First-principles data

PET-OMat-S (machine-learned potential) predicts that LaNiGe (space group I4_1md, No. 109) has a B_0 of 85 GPa.

N12 gives NaBaSF (space group P4/nmm, No. 129) a B_0 of 42 GPa.